## alpha-alumina, substitutional Y impurity at the Al site adjacent to a native O interstitial, charge state 0
DFT-r2SCAN results
remark: such values missed their lab check, which had only other elements
Al 2p initial-state CLS (binding-energy scale, perfect-crystal reference) of one atom at a distance of 2.3 Å from the defect centre: -0.56 eV
Al 2p initial-state CLS (binding-energy scale, perfect-crystal reference) of one atom at a distance of 2.4 Å from the defect centre: 0.22 eV
Al 2p initial-state CLS (binding-energy scale, perfect-crystal reference) of one atom at a distance of 2.8 Å from the defect centre: 0.17 eV
Al 2p initial-state CLS (binding-energy scale, perfect-crystal reference) of one atom at a distance of 3.7 Å from the defect centre: 0.13 eV

## 2H-aluminum nitride, substitutional Hf impurity at the Al site adjacent to a substitutional Li impurity at the Al site, charge state -1
DFT-r2SCAN results
remark: such values missed their lab check, which had only other elements
Al 2p ΔBE (initial state, defective minus perfect crystal, 2-atom average at 2.7 Å from the defect center): -0.59 eV
Al 2p initial-state CLS (binding-energy scale, perfect-crystal reference) of one atom at a distance of 3.4 Å from the defect centre: -0.79 eV
Al 2p initial-state CLS (binding-energy scale, perfect-crystal reference) of one atom at a distance of 3.6 Å from the defect centre: -0.34 eV
Al 2p ΔBE (initial state, defective minus perfect crystal, 2-atom average at 4.0 Å from the defect center): -0.84 eV
Al 2p ΔBE (initial state, defective minus perfect crystal, 2-atom average at 4.3 Å from the defect center): -0.79 eV